Simulation summary

r2SCAN+rVV10 gives the reaction H2S(g) → S(surface) + H2(g) on S-adsorbed W(110) (θ = 14.2 S/nm², initially adsorbate-free surface) (0.85 nm² cell) (remark: this method missed its lab check; a rebuilt layer, which a real surface needn't reach) an average reaction energy from zero to this coverage of -1.82 eV.
RPBE on rescaled r2SCAN geometries predicts that Ar trapped at a vacancy of Rh in RhAl (Pm-3m) (Ar next to 8 Al and 6 Rh, including the vacancy's formation, Ar taken from Ar gas, removed Rh referred to the pure element) (remark: not checked against measurements) has a solution energy E_sol excluding zero-point energy of 8.75 eV and a heat of solution with the ZPE correction calculated in r2SCAN of 8.79 eV.
HSE06 ΔSCF predicts that a Hf atom (bonded to 6 O at 1.98 to 2.29 Å; 2.3 Å from the defect's centre; 0.5 Å into the amorphous HfO2 from the interface) at an O vacancy (charge +2; 0.9 Å into the amorphous InGaZnO4 from the interface) in a stack of HfO2 on InGaZnO4 (both amorphous) (remark: atoms' shifts narrowly missed their lab check; one small model of the interface; includes a wider rearrangement of the stack; the frozen core made Hf's shifts 21% too large in test molecules) has a Hf 4f core-electron binding energy shift (ΔCEBE), zeroed at the interior average of the amorphous HfO2 film without the defect of 0.59 eV.
DD-PBE0 on HSE06 geometries gives the point defect K_Ga in beta-gallia (charge +2, spin 2, on the Ga site with 4 O at a mean 1.84 Å, about C1 symmetry, nucleus: Ga with 6 O at 1.87 to 2.10 Å, 5.26 Å from the atom with the most spin) (remark: a lower, rearranged state exists; the ground state is unsure) a ⁶⁹Ga nuclear quadrupole coupling eQV_zz/h of -19.7 MHz and an atomic spin population (Voronoi partitioning) of -0.008 electrons.
DFT (r2SCAN) predicts that a nearest-neighbor Cl_Se–Re_W pair in 2H-tungsten diselenide (2H polytype, at the measured lattice, charge 0, atom: Se with 1 Re at 2.44 Å and 2 W at 2.52 Å, 2.4 Å from the defect) has a Se Bader charge q (ground state) of -0.50 e and a change in Se Bader charge relative to the perfect crystal of 0.04 e.
r2SCAN-D4/SMD//B3LYP-D4 predicts that the cleavage of the Ge-H bond of GeH(SiH3)2-H (a cluster model of SiGe) by HF with H3O⁺ in aqueous solution (3 further explicit waters, etchant at 1 mol/L, its parts already together, direct path with no adduct) (remark: this method missed its lab check; ωB97M-V's barriers for Ge and SiGe are far above those from measured etch rates) has a free energy of activation ΔG_act (25 °C, max. rise from reactants or any prior minimum) of 125.5 kJ/mol and a log10 of the reaction rate per bond in 1/s from the Eyring equation at 25 °C with the preassociated etchant complex at 1 M of -9.2.
optB88-vdW//rev-vdW-DF2 predicts that adsorbed SiH3CH3 on the Si-terminated (111) surface of C54-phase TiSi2 at a CH3 precoverage of 10.3 nm⁻² (1.36 nm² cell) (remark: the same calculation in rev-vdW-DF2 missed its lab check on clean surfaces; the surface itself rearranges; the layer rearranges into a lower form than its reference; the layer has a lower arrangement that the search missed; may include a further rebuilding of the surface; it binds differently on the clean surface) has a change in adsorbate binding energy from the clean surface (positive = weakened, negative = strengthened) of 0.07 eV.
DFT (r2SCAN) predicts that the recoil ejection of SiF3 from the surface of Si(110), with one H on each top Si atom, then modified (added HF: 3.2 per nm²) (kick along the outward normal to the group SiF3 as a whole, which has 1 Si-Si bond to the surface and whose Si lies 0.97 Å below the highest atom, 1.25 nm² cell at 0 K) has a length of its Si-Si bond to the surface (before the kick) of 2.33 Å, a mean silicon-fluorine bond length within the group before the kick of 1.59 Å and a total Bader charge of the group before recoil of -0.38 e.
DFT (PBEsol) predicts that Cd on Zr's site in rock-salt ZrN (Fm-3m) (remark: not checked against measurements) has a trace of the relaxation volume tensor of 2.5 Å^3, a slope of the defect formation energy versus biaxial strain in the (001) plane (tensile positive) of -68 meV/% and a strain coefficient of the formation energy for uniaxial stress along [100], tension positive of -28 meV/%.
DFT (r2SCAN) predicts that C14 YOs2 (remark: not checked against measurements; the lattice has imaginary phonons at 295 K in one or more functionals) has a G/A (ballistic) across (0001) of 0.803 ×10¹⁵ S/m², a G/A (ballistic) across (10-10) of 0.602 ×10¹⁵ S/m², a G/A (ballistic) across (11-20) of 0.612 ×10¹⁵ S/m², a G/A (ballistic) across (10-11) of 0.701 ×10¹⁵ S/m² and a mean ballistic G/A, averaged over all planes of 0.715 ×10¹⁵ S/m².
TASK on r2SCAN geometries gives Be-substituted GaP (F-43m, Ga-site dopant fraction 6.25%, dopant concentration 1.5×10²¹ cm⁻³) (periodic array of neutral dopants, at the undoped r2SCAN lattice, no spin-orbit coupling) (remark: not checked against measurements) a free holes per dopant of 1.
DFT (r2SCAN) predicts that Ta on Mo's site in Mo3Si (Pm-3n) (rich limits set by the pure elements or spontaneous vacancies, ignoring other compounds) (remark: not checked against measurements) has a heat of solution of bulk tantalum at the Mo-rich limit of -0.26 eV and a heat of solution of bulk tantalum at the Si-rich limit of -0.70 eV.
r2SCAN molecular dynamics gives the recoil ejection of AlF from the surface of (111)-oriented aluminum with 10.9 × 10¹⁴ fluorine atoms/cm² added to its bare surface (kick along the outward normal to the group AlF as a whole with ligands that it shared with its neighbours, which has 6 Al-Al and 1 F-Al bonds to the surface and whose Al lies 4.28 Å below the highest atom, 0.83 nm² cell at 0 K, one trajectory after a recoil of 4.375 eV) an atomic-sphere magnetic moment of the AlF group at t = 220.71 fs of 0.00 μ_B, an atomic-sphere magnetic moment of the AlF group at t = 282.82 fs of 0.00 μ_B, an atomic-sphere magnetic moment of the AlF group at t = 351.47 fs of 0.00 μ_B and an atomic-sphere magnetic moment of the AlF group at t = 429.93 fs of 0.00 μ_B.
DFT (r2SCAN) predicts that a nearest-neighbor N_O–Si_Ga pair in monoclinic InGaZnO4 (IGZO) (P2/m) (with its cations ordered, on the O site with 2 Ga + 2 Zn neighbours at a mean 2.03 Å, net spin 1 μB at charge +3 and 0 μB at charge +2) (remark: the pair isn't bound at some charges; one charge would lose its carrier to a band; this method missed its lab check) has a (3+/2+) thermodynamic transition level above the valence band edge of -0.30 eV and a (3+/2+) thermodynamic transition level below the conduction band edge of 2.09 eV.
DFT (r2SCAN) predicts that Ni3Si (Pm-3m) (L12 structure, in tension along [100], other stresses relaxed) (remark: run without spin, though a magnetic state lies lower at the highest stress) has a spacing of the Ni-Ni neighbours stretched most by the load at 0% strain in tension of 2.448 Å, a spacing of the Ni-Ni neighbours stretched most by the load at 1% strain in tension of 2.457 Å and a spacing of the Ni-Ni neighbours stretched most by the load at 2.5% strain in tension of 2.470 Å.
ωB97M-V/SMD//B3LYP-D4 predicts that the aqueous reaction Si(OH)3-NHSiF3 + OH⁻ (Si–N scission, SiN_x cluster model) (3 further explicit waters, etchant at 1 mol/L, associative path) (remark: this method missed its lab check; the change with temperature is unreliable; ωB97M-V's Si-N barriers are far below those from measured etch rates) has a free energy of activation ΔG_act (80 °C, max. rise from reactants or any prior minimum) of 59.9 kJ/mol and a log10 of the per-bond transition state theory rate in s⁻¹ at 80 °C in 1 M etchant of 4.0.
hybrid DFT (HSE06) gives m-phase Hf0.5Zr0.5O2 (P21/c) containing scandium at 12.5% and molybdenum at 6.25% of all cations (stress-free, one quasi-random Hf13Zr13Sc4Mo2O64 cell) a one third of the trace of the static dielectric tensor at fixed strain of 19.8, a smallest eigenvalue of the static ε_r tensor at zero strain change of 15.8, a median principal value of the static relative permittivity tensor, constant strain of 20.4 and a largest principal static dielectric constant at fixed strain of 23.1.
RPBE ΔSCF on r2SCAN+rVV10 geometries predicts that an O atom (bonded to C and Hf) of intact adsorbed Hf(OEt)4 on clean Ru(0001) (coverage 0.63 per nm²) (remark: not checked against measurements) has a core-level O 1s binding-energy shift (relative to O bonded to C and Hf in gaseous Hf(OEt)4, a mean over 4 such atoms, after adding the adsorbate-free surface's work function) of -0.51 eV.
DD-PBE0 on HSE06 geometries predicts that Na on Al's site in α-Al2O3 (R-3c) (charge +1, spin 3/2, about C3 symmetry, nucleus: Al with 6 O at 1.83 to 2.00 Å, 1.86 Å from the atom with the most spin, mean of 3 alike) (remark: the ground state is unsure) has an atomic spin population (Voronoi partitioning) of -0.004 electrons.
r2SCAN on HSE06 geometries gives Mo on Al's site in wurtzite AlN (P63mc) (charge +1, spin 1, about C3v symmetry, nucleus: Mo with 4 N at 1.96 to 2.06 Å, part of the defect and with the most spin) (remark: transition-metal guests' couplings missed their lab check; the orbital term is left out, and may be large) a ⁹⁵Mo Fermi contact coupling of 66.0 MHz and an anisotropic ⁹⁵Mo hyperfine constant b (A∥ = a + 2b) of -8.14 MHz.
rev-vdW-DF2 on r2SCAN+rVV10 geometries predicts that the reaction Hf-O + CH3OH → Hf-OCH3 + H-O of one molecule with one Hf-O bond in HfSiO4 in non-crystalline form (at one 1.98 Å bond picked for a low transition state, with the attacked Hf bonded to 6 O, and the leaving O to 1 Si and 1 Hf at an angle of 142° to the bond) (remark: the same calculation in r2SCAN+rVV10 missed its lab check on reaction energies; a learned potential made the glass; other bonds change too; the search is unsure in glasses with a metal; the attacked bond doesn't fully break) has a reaction energy relative to the gas-phase molecule and the pristine glass (negative = exothermic) of -1.01 eV.
TASK on r2SCAN geometries predicts that GaAlAs2 (P-4m2) with Si on 6.25% of the As sites (1.4×10²¹ cm⁻³) (ordered alloy, periodic array of neutral dopants, at the undoped r2SCAN lattice, no spin-orbit coupling) (remark: not checked against measurements) has a doping-induced valence band edge shift (aligned at the host cores) of 0.234 eV, an unfolded spectral weight of the valence band maximum of 91 %, a silicon character of the valence band edge of 8.9 %, a shift of the conduction band minimum on doping, referenced to the host atomic cores of 0.131 eV, a spectral weight retained by the conduction band edge of 98 % and a projection of the CBM state onto Si of 1.8 %.
r2SCAN on r2SCAN+rVV10 geometries predicts that a freestanding (001)-oriented Hf0.5Zr0.5O2 thin film 6 cation layers thick, cut from the ferroelectric orthorhombic Pca2_1 phase (polar axis c, Hf and Zr in alternate planes, 1×2 cell, with 2 × (OH⁻ added on the positive face and H⁺ added on the negative face), doped with 1 Mg for Hf and 1 O vacancy per 53 Å² cell, dopants in the outermost cation layer at the polarization's positive face) (remark: not checked against measurements; sensitive to the arrangement of H) has a vacuum-level step change ΔΔE_vac (doped minus undoped, positive minus negative side of the polarisation) of 0.35 eV.
rev-vdW-DF2 predicts that the reaction Mo((CH3)3CN)2(N(CH3)2)2* → Mo(CH3C(CH2)(CH3)N)((CH3)3CN)(N(CH3)2)2* + H* on Mo(321) precovered with 1.8 (CH3)3CN per nm² (1.67 nm² cell) (remark: this method missed its lab check on clean surfaces' barriers; it may split as it lands) has an activation barrier relative to the adsorbed reactant of 0.55 eV.